* HgCd₂SeTe₂ (space group P3m1): SevenNet-0 (machine-learned potential) (remark: without LO-TO splitting) highest phonon wavenumber at q = 0 (without LO–TO splitting) 152 cm-1